{"formula": "hexagonal La3Se4O12F", "sg": "P6_3mc, no. 186", "xc": "r²SCAN", "per-atom electron population of the occupied La(5d) states": 1.0, "La 5d-band center vs. VBM (occupied states) [eV]": -3.03, "per-atom electron population of the occupied La(4f) states": 0.2, "La 4f-band center vs. VBM (occupied states) [eV]": -1.99, "per-atom electron population of the occupied Se(4p) states": 2.1, "Se 4p-band center vs. VBM (occupied states) [eV]": -4.36}
{"formula": "MgHfP2", "sg": "R-3m", "xc": "r²SCAN", "magnitude of e²qQ/h at the Hf site [MHz]": 272, "highest-frequency Hf NQR line [MHz]": 58.4, "Vzz(P) [×10²¹ V/m²]": -0.26, "ηQ(P)": 0.00}
{"formula": "orthorhombic Au3SrSb", "sg": "Cmcm, no. 63", "case": "Mössbauer hyperfine parameters of 121Sb", "xc": "r2SCAN+rVV10", "Sb Mössbauer shift δ (w.r.t. InSb) [mm/s]": 0.37, "Sb quadrupole coupling constant [mm/s]": -1.73, "Vzz(Sb) [×10²¹ V/m²]": 3.94, "ηQ(Sb)": 0.40}
{"formula": "monoclinic MgY4Se7", "sg": "Cm, no. 8", "xc": "r2SCAN+rVV10", "energy above the convex hull [meV/atom]": 15, "cohesive energy (E_coh) [eV per atom]": 5.23, "D_calc [g/cm³]": 5.18}
{"formula": "hexagonal SnCuNd3Se7", "sg": "P6_3, no. 173", "xc": "r2SCAN+rVV10", "modulus of rigidity [GPa]": 25.2, "Young's modulus [GPa]": 65.7, "lateral contraction ratio ν": 0.30, "D_calc [g/cm³]": 6.40, "bulk modulus [GPa]": 53.0, "elastic anisotropy (universal index)": 1.3, "lab value": "density 6.4953 g/cm³ (hexagonal, calculated from lattice parameters)"}
{"formula": "orthorhombic PtZrSi", "sg": "Pnma, no. 62", "xc": "HSE06", "computed band-gap energy (incl. SOC) [eV]": 0.00}
{"formula": "monoclinic Ni2Cr", "sg": "C2/m, no. 12", "xc": "r²SCAN", "cell volume per atom [Å^3/atom]": 11.2}
{"formula": "monoclinic Ni2CaB2", "sg": "C2/c, no. 15", "xc": "r²SCAN", "Vzz(Ca) [×10²¹ V/m²]": 2.46, "ηQ(Ca)": 0.19, "magnitude of e²qQ/h at the Ca site [MHz]": 2.43, "highest-frequency Ca NQR line [MHz]": 0.519, "Vzz(Ni) [×10²¹ V/m²]": 3.29, "ηQ(Ni)": 0.52}
{"formula": "LaFeNiAs2", "sg": "I-4m2", "xc": "r²SCAN", "formation energy from the elements [eV per atom]": -0.81}
{"formula": "orthorhombic AlCu", "sg": "Pnma, no. 62", "xc": "r²SCAN", "hyperbolic window width [eV]": 0.00, "avg. Im ε_inter for λ from 800 to 2500 nm": 30}
{"formula": "hexagonal PbRhCeH2", "sg": "P6_3/mmc, no. 194", "xc": "r²SCAN", "ε1 at 633 nm": 3.0, "dielectric loss factor ε″ at 633 nm wavelength": 7.6}
{"formula": "tetragonal SnMg2ScC", "sg": "P4/mmm, no. 123", "xc": "r²SCAN", "C_abs/V of a small sphere in water (400–700 nm) [μm²/μm³]": 20, "C_abs/V of a small sphere in water (700–1350 nm) [μm²/μm³]": 8.1}
{"formula": "tetragonal Sn2Au2Sr", "sg": "I4/mmm, no. 139", "xc": "r²SCAN", "product of resistivity and electron mean free path along the least favourable axis [×10⁻¹⁶ Ω m²]": 21.4}
{"formula": "orthorhombic BiSnSc4N", "sg": "Cmcm, no. 63", "xc": "r²SCAN", "N(EF) [per eV per atom]": 0.47}
{"formula": "tetragonal Pd3RuLa2Ge4", "sg": "P-4m2, no. 115", "xc": "r²SCAN", "plasma frequency [eV]": 3.95, "Fermi-surface rms average of vF [×10⁵ m/s]": 5.31, "resistivity–mean free path product (ρλ) [×10⁻¹⁶ Ω m²]": 17.4, "minimum plasma energy ħω_p [eV]": 1.61, "max. plasma freq. [eV]": 4.70, "ρλ product along the best axis [×10⁻¹⁶ Ω m²]": 12.3}
{"formula": "tetragonal Ni14VGe", "sg": "P4/mmm, no. 123", "xc": "r²SCAN", "μ0M [T]": 0.42, "DOS spin polarization at EF [%]": -72}